Simulation summary

According to r²SCAN, In2O3 (Ia-3) with Ta on 1.56% of the In sites (4.8×10²⁰ cm⁻³) (periodic array of neutral dopants, site beside 6 O, at the undoped r2SCAN lattice, a competing form, moved to the site beside 6 O, site symmetry -3) (remark: not checked against measurements) has an energy relative to the preferred form with site symmetry 2 of 0.24 eV, a mean radius R_1 of the first coordination shell of Ta of 2.009 Å and an off-centre displacement of tantalum of 0.00 Å.